Simulation summary

1. amorphous SiO2 with 4.1 OH/nm², reaction O-H* + Zr(NMe2)4 → O-Zr(NMe2)3* + HNMe2 (with further changes of bonds; Zr(NMe2)4 = tetrakis(dimethylamido)zirconium), simulation cell cross-section 1.45 nm²: HSE06-D3(BJ)//r²SCAN+rVV10 (remark: not checked against measurements; one patch of a glass that a learned potential made; other bonds change too; the slab has a lower form) reaction energy (from the separated reactants to the adsorbed products) -3.35 eV, reaction energy (from the separated reactants to the separated products) -2.13 eV, desorption energy of the gaseous product 1.22 eV
2. non-crystalline TiO2, reaction Ti-O + H2 → Ti-H + H-O of one molecule with one Ti-O bond, one site picked for a low-lying product, d(Ti–O) = 1.82 Å, ∠Ti–O–Ti = 146°, attacked Ti bound to 5 O, leaving O to 2 Ti: rev-vdW-DF2 on r²SCAN+rVV10 geometries (remark: the same calculation in r2SCAN+rVV10 missed its lab check on reaction energies; a learned potential made the glass; other bonds change too; the search is unsure in glasses with a metal; reducing the cations instead may be far more favourable; the attacked bond doesn't fully break) reaction energy (from the free gas and the empty glass, negative if favourable) 0.50 eV
3. reaction C2H4* + O* → CH2CH* + OH* on the Ru(0001) surface: RPBE//rev-vdW-DF2 (remark: not checked against measurements) reaction energy (each species adsorbed separately) 0.38 eV
4. surface reaction Al(CH3)2Cl(a) → Al(CH3)2(a) + Cl(a) on the Al termination of θ-CuAl2(001) in the presence of preadsorbed N (10.9 atoms per nm²), cell cross-section 1.46 nm^2: r²SCAN+rVV10//rev-vdW-DF2 (remark: this method puts whole depositions too far uphill; the surface itself rearranges; may include a further rebuilding of the surface) reaction energy (each species adsorbed separately) 0.82 eV
5. formation of CH3CHCH3* and an adsorbed hydrogen atom from CH3CH2CH3* on silicon-terminated C49-type TiSi2(021) (Miller indices for a < c < b): RPBE//rev-vdW-DF2 (remark: not checked against measurements) reaction energy (each species adsorbed separately) 0.16 eV
6. the reaction NH3* → NH2* + H* on Mo(110) precovered with 12.5 CO per nm², 1.12 nm² cell: r²SCAN+rVV10//rev-vdW-DF2 (remark: not checked against measurements; the products may have a lower form, or attract) reaction energy (each species adsorbed separately) 0.22 eV
7. reaction Ir(MeCp)(cod)* + O* → Ir(cyclo[CCH2CH2CHCHCH2CH2CH])(MeCp)* + OH* on Ir(111), cod: 1,5-cyclooctadiene: RPBE//rev-vdW-DF2 (remark: this method puts whole depositions too far uphill) reaction energy (each species adsorbed separately) -0.98 eV
8. Si(100)-(2×1) with two H per dimer, one on each dimer atom, reaction hexyne → C6H10* (in which the surface's Si-Si bond parts; hexyne = 3-hexyne), simulation cell cross-section 1.18 nm²: rev-vdW-DF2//r²SCAN+rVV10 (remark: not checked against measurements) reaction energy (from the separated reactants to the adsorbed products) -1.82 eV
9. CHOH* → HCO* + H* on Co/Si-terminated CoSi(100): optB88-vdW//rev-vdW-DF2 (remark: not checked against measurements) reaction energy (each species adsorbed separately) -0.45 eV
10. OSG (SiCOH) with one methyl group per three Si atoms (modeled as Si30C10O55H30), reaction Si-CH3 + H2 → Si-H + CH4 of one molecule with one Si-CH3 bond, at one 1.83 Å Si–C linkage selected for a low-energy saddle point, target Si bonded to 3 O and 1 C, leaving C to 3 H and 1 Si, with Si–C–X angles of 107°, 112° and 113°: rev-vdW-DF2 on r²SCAN+rVV10 geometries (remark: the same calculation in r2SCAN+rVV10 missed its lab check on reaction energies; the glass is a bond-switching model) reaction energy (from the free gas and the empty glass, with the by-product removed to the gas, negative if favourable) -0.04 eV
11. dissociation of adsorbed SiHCl3 into SiCl3* and H* on Si-terminated t-WSi2(112) (tetragonal): rev-vdW-DF2 (remark: not checked against measurements) reaction energy (each species adsorbed separately) -1.30 eV
12. the reaction CHOH* → COH* + H* on Si-terminated Mo3Si(110): RPBE//rev-vdW-DF2 (remark: not checked against measurements) reaction energy (each species adsorbed separately) 0.42 eV